formula; symmetry; theory; bulk modulus [GPa]
Ta4V6GaSi; P-3m1; PET-OMat-S (machine-learned potential); 183